Calculated properties

NiSi2(111) surface in Fm-3m, 15.6-Å-thick slab by vdW-DF-cx -> near-Fermi-level density of states (DOS, window half-width ≈ 0.2 eV) 0.331 states/eV per atom
Pt2Si3 in P6_3/mmc, zinc dopant on a platinum site, site fraction 1/12 by PBE -> near-Fermi-level density of states (DOS, window half-width ≈ 0.4 eV) 0.302 states/eV per atom
1T-HfS2 in P-3m1, sheet, 2 layers by rVV10 -> electron effective mass m* 0.46 m_0
HfCoNiSi2 in I-4m2, (100) surface, 5.5 Å film by SevenNet-l3i5 (machine-learned potential) -> γ_surf 1.93 J m⁻²
Bi2FeAlO6 in R3, titanium dopant on a bismuth site (site 2 of 2), site fraction 1/8 by r²SCAN (remark: not the ground state) -> calculated largest eigenvalue gap in the neighborhood of the Fermi level 1.556 eV, calculated HOMO-LUMO energy gap ΔEHL 0.000 eV
LuS(10-10) surface in P6_3/mmc, 12.5-Å-thick slab by PBEsol -> calculated bandgap energy 0.00 eV
hexagonal ZnTe in P6_3mc, gallium dopant on a zinc site, doped with 25% gallium and biaxially strained by +1% in the (0001) plane by PBE -> a 4.403 angstrom, unit-cell edge length c 7.322 angstrom, average distance from the dopant site to its 4 nearest neighbors 2.791 angstrom, volume change per atom 2.995 %
HfTiSi4 in F222, (110) surface, 8.5 Å film by PBE -> near-Fermi-level density of states (DOS, window half-width ≈ 0.2 eV) 0.583 states/eV per atom
HfSn3O8 in C2/m, neutral tin monovacancy (site 1 of 2), cell size N_atoms = 36 by PBEsol -> calculated largest eigenvalue gap in the neighborhood of the Fermi level 2.060 eV, calculated HOMO-LUMO energy gap ΔEHL 0.000 eV
Bi2Sb2SeTe5(010) surface in Cm, 6.4-Å-thick slab by PBE -> IP 4.58 eV
rutile-type SiO2(100) surface, 6.4-Å-thick slab by SevenNet-l3i5 (machine-learned potential) -> γ_surf 1.05 J m⁻² [experimental value: SiO2 (amorphous): mean surface energy 0.26 J/m² (296 K, total surface energy (enthalpy), heat of solution)]
Co2Ni2Cu(001) surface in Immm, 12.4-Å-thick slab by EAM (force field) -> γ_surf 2.28 J m⁻²
FeB-type LaSi, aluminum dopant on a silicon site, site fraction 1/16 by PBEsol -> substitutional energy 0.79 eV
YNiO3 in Pnma, neutral oxygen monovacancy (4-fold site), 40-atom supercell, referenced to the pure elements by r²SCAN (remark: doubtful: it includes the strain energy of another functional's geometry) -> formation enthalpy 2.81 eV
ordered GaSe0.5S0.5 in R3m by LDA -> volume 22.1 Å3/atom
Cd3Hg2Zn2Te7 in R3m by PBE -> a 4.600 angstrom, unit-cell edge length c 79.03 angstrom
Ga2AlAs2Sb in P3m1, (11-20) surface, 10.4 Å film by PET-MAD-S 1.6 (machine-learned potential) -> γ_surf 0.65 J m⁻²
CrTaO4(010) surface in Cmmm, 6.6-Å-thick slab by PBEsol -> γ_surf 0.60 J m⁻²
wurtzite BP(10-10) surface in P6_3mc, 5.5-Å-thick slab by PBE (remark: doubtful: it includes the strain energy of another functional's geometry) -> γ_surf 1.44 J m⁻²
ordered GeS0.5Se0.5 in Pmc2_1, two-dimensional (2D) nanosheet, number of layers: 3 by PBEsol -> electron effective mass m* 0.39 m_0
GaSe, sheet by HSEsol -> electron affinity χ 3.67 eV
monoclinic HfO2, neutral oxygen monovacancy (3-fold site), Hf-rich environment, 24 atoms per supercell by PBE -> formation enthalpy 1.14 eV
PtPI in P3m1, two-dimensional (2D) nanosheet, 1-layer by LDA (remark: doubtful) -> electron affinity χ 3.87 eV
Ta2NbSi6 in C222, hafnium dopant on a niobium site, site fraction 1/4 by PBE -> near-Fermi-level density of states (DOS, window half-width ≈ 0.4 eV) 0.305 states/eV per atom
CuAg3Br4 in P-43m by PBEsol -> longitudinal sound speed in the polycrystalline material 2.947 km s⁻¹, transverse wave speed cT in a polycrystalline solid 0.975 km s⁻¹, ΘD (elastic) 110.2 K
Ni4AgCuSn2 in R-3m by PBE -> near-Fermi-level density of states (DOS, window half-width ≈ 0.4 eV) 0.529 states/eV per atom
Bi2SbAsSeTe5 in Pm, two-dimensional (2D) nanosheet, number of layers: 2 by PBE+D4 -> calculated bandgap energy 0.36 eV
Si2GeO6 in C2 by PBE (remark: doubtful: it includes the strain energy of another functional's geometry) -> mixing enthalpy with respect to P3221 SiO2 and P3221 GeO2 12.38 meV per atom
CdHg2Zn3Se6(010) surface in Cm, 6.3-Å-thick slab by PBE -> IP 5.65 eV
LaBeSbO in P4/nmm, neutral lanthanum monovacancy, 32-atom supercell, referenced to the pure elements by PBE -> formation enthalpy 6.31 eV
IrPtAg2 in Pmm2 by PET-OMat-S (machine-learned potential) -> volume 16.2 Å3/atom
delafossite LaCuO2(11-20) surface, 7.7-Å-thick slab by HSE06 -> calculated bandgap energy 3.42 eV